| Formula | Symmetry | System | Functional | Remark | Formation energy [eV per atom] |
|---|---|---|---|---|---|
| AuI5Na4 | R-3m | - | r2SCAN | - | -1.24 |
| HfS4Se6Sn4 | P3m1 | - | rev-vdW-DF2 | - | -0.62 |
| GaInTe3 | P6_3/mmc | - | r2SCAN | - | -0.18 |
| AlIn5P4Sb2 | Cm | - | r2SCAN | - | -0.32 |
| Co3Ir3W2 | P-6m2 | - | MS2 | doubtful: it includes the strain energy of another functional's geometry | -0.23 |
| In4BN2As3 | R3m | - | r2SCAN | - | -0.01 |
| CaCu3O4 | Pm-3n | - | LDA | - | -1.51 |
| Au4PtY | F-43m | - | WC | - | -0.40 |
| Al4Pt2Ti | R-3m | - | OFR2 | doubtful: it includes the strain energy of another functional's geometry | -0.88 |
| C2MoZr2 | P-6m2 | - | LDA | doubtful: it includes the strain energy of another functional's geometry | -0.54 |
| BiNbO4 | P2/c | - | vdW-DF2 | doubtful: it includes the strain energy of another functional's geometry | -2.40 |
| AgNaIn2Se4 | I-42m | - | PET-OMat-S (machine-learned potential) | - | -0.61 |
| Ba2MgNRu | P4/mmm | - | r2SCAN | - | -0.23 |
| As2STe2 | R-3m | - | r²SCAN+rVV10 | - | -0.06 |
| Hg2Mg2S3Te | P4mm | - | r²SCAN-L | doubtful: it includes the strain energy of another functional's geometry | -0.70 |
| Cd3Hg2S4Se | I-4m2 | - | PET-OMat-S (machine-learned potential) | - | -0.45 |
| Sc6Ru3Zn3BC2 | C2/m | - | N12 | doubtful: it includes the strain energy of another functional's geometry | -0.38 |
| Ag2Se3 | R-3m | - | PET-MAD-S 1.6 (machine-learned potential) | doubtful: it includes the strain energy of another functional's geometry | 0.07 |
| C6H9TlF3NO | P2_1/c | - | LDA | doubtful: it includes the strain energy of another functional's geometry | -0.65 |
| Mg2LaBiO6 | R3 | R3 order with 50% unlike pairs | HSE06 | - | -2.25 |
| As2GeMg2P2Si | P1 | P1 ordering, 58% unlike pairs | PET-OMat-S+D3(BJ) (machine-learned potential) | - | -0.29 |
| Al2B2GaSb5 | R3m | - | r²SCAN+D3(BJ) | - | 0.17 |
| AgAuZr | I4mm | - | r2SCAN | - | -0.36 |
| As2CuSrZn | F222 | F222-ordered | r2SCAN | - | -0.65 |